DFT results

With r2SCAN+rVV10, we obtain for orthorhombic lithium trisilicate (space group Aem2) a D_calc of 2.47 g/cm^3, a formation energy ΔEcp relative to the most competing phases of 5 meV atom⁻¹ and a cohesive energy of 6.04 eV per atom.

With r2SCAN+rVV10, we obtain for tetragonal K2GeCl6 (space group I4/m) a volume per atom of 25.0 Å3/atom.

Calculations on YZnAsO (space group P4/nmm) (temperature: 300) with PBEsol yield a largest principal value of the PBEsol BTE lattice thermal conductivity tensor at 300 K of 5.92 W/m-K, a phonon thermal conductivity κph in the direction of poorest heat conduction at 300 K calculated with PBEsol of 2.85 W/m-K, a ratio of highest to lowest directional phonon thermal conductivity at 300 K calculated with PBEsol of 2.1, a PBEsol-BTE mean phonon thermal conductivity at 300 K neglecting phonon-isotope scattering of 4.92 W/m-K, an average phonon linewidth-to-frequency ratio at 300 K from the Boltzmann transport equation with PBEsol of 2.5 % and a fraction of lattice thermal conductivity due to wave-like tunneling at 300 K from the Boltzmann transport equation with PBEsol of 3 %.

With r²SCAN, we obtain for orthorhombic SnPtSe (space group Pca21) an average electron effective mass of 0.18 mₑ.

With PBEsol, we obtain for Ti2AlC MAX phase (space group P63/mmc) a ΔHf of -0.75 eV per atom.

Calculations on trigonal ThCa2S3 (space group P-3m1) (wavelength: 633, thickness: 200) with PBEsol, from the optical spectrum yield a free-carrier plasma energy of 2.92 eV.

With G0W0 from r2SCAN (with r2SCAN's spin-orbit coupling added), we obtain for Rb2Sn2O3 (space group Pm-3m) a theoretical lowest direct G₀W₀ quasiparticle gap including SOC of 3.28 eV and a theoretical direct QP gap minus fundamental QP gap (G_0W_0, SOC included) of 0.38 eV.

Calculations on orthorhombic Rb2Na3C2N7 (space group Fmmm) with r²SCAN yield a D_calc of 2.87 g/cm^3 and a cohesive energy of 4.26 eV per atom.